Simulation summary

We ran HISS on an O vacancy with added H and F near the a-HfO2/a-InGaZnO4 interface (distance from interface 1 into the amorphous HfO2: 5.7 Å) (remark: one site in one model; a lower structure may be missing; not checked against measurements) and found that its passivation reaction energy (negative if exothermic) exchanging atoms with H2 molecules and F2 molecules (Fermi level at mid-gap of amorphous InGaZnO4) is -5.00 eV and its passivation reaction energy (negative if exothermic) from HF (Fermi level at mid-gap of amorphous InGaZnO4) is -1.96 eV.